Simulation summary

low-cristobalite SiO2(101) carrying 4.9 single (Q³) SiOH groups per 100 Å², reaction O-Ta(NMe2)4* + H2O2 → O-Ta(NMe2)3(OOH)* + HNMe2 (co-reactant's ligand exchange; following O-H* + Ta(NMe2)5 → O-Ta(NMe2)4* + HNMe2; the grafted Ta is bonded to one O of the surface), 1.63 nm² supercell
functional: HSE06-D3(BJ)//r2SCAN+rVV10
calculated band gap of the thin slab before the reaction step (surface states included): 4.72 eV
vacuum-referenced highest occupied level of the unreacted slab: -5.68 eV
pre-reaction slab LUMO (vs. vacuum): -0.96 eV
calculated thin-slab band gap with surface states for the activated complex: 4.10 eV
calculated E_gap (thin slab, incl. surface states, after reaction, any gas product removed): 4.42 eV
E_HOMO − E_vac of the slab after the reaction step with any gaseous product removed: -5.91 eV